First-principles data

Compound & System & Method & Remark & ¹⁷O quadrupolar coupling constant C_Q [MHz] \\
\hline
InGaZnO4 (amorphous, quench rate = 270 K/ps) & O atom (bonded to 1 In, 1 Ga and 2 Zn; 2.79 Å from the defect) at interstitial H (charge +1; as a hydroxyl; nearest metals Zn at 2.3 Å, In at 2.5 Å, Zn at 2.8 Å, In at 2.9 Å and Zn at 3.1 Å) & HSE06 on r2SCAN geometries & such values missed their lab check; a learned potential made the glass & 2.48 \\